Computed values

We ran HSE06 ΔSCF on r²SCAN+rVV10 geometries on a surface Al atom (bonded to 6 O, and to Si of the adsorbate; 1.2 Å below the adsorbate-free surface's top heavy atom) beside reacted SiBr4 (split into Br3Si (on Al and O) and Br (on Al)) on clean α-Al2O3(0001) slab (surface coverage 0.73 nm⁻²) (remark: its lab check passed, but had no case like this; its calibration, in a metal, may not carry over; other products may be lower) and found that its Al 2p3/2 BE (vs. E_vac of the adsorbate-free surface, one-point calibration to experiment) is 79.05 eV.
When a surface Al atom (bonded to 6 Ni and 4 Al, and to O of the adsorbate; 0.1 Å above the adsorbate-free surface's top heavy atom) beside intact adsorbed NO on bare NiAl(110) (coverage 1.08 per nm²) is calculated with PBEsol ΔSCF on r²SCAN+rVV10 geometries (remark: its lab check passed, but had no case like this; its calibration, in a metal, may not carry over), the Al 2p3/2 core-level binding energy (CLBE, Fermi-level reference, aligned to one measured peak) is 73.05 eV.